{"compound": "Ba3GeS3O2", "space_group": "No. 35", "method": "MACE-MPA-0 (machine-learned potential)", "atomic volume [Å³/atom]": 26.8}
{"compound": "InAsS", "space_group": "P21/m", "system": "+0.8% uniaxial strain along [100]", "method": "r²SCAN", "atomic volume [Å³/atom]": 22.3}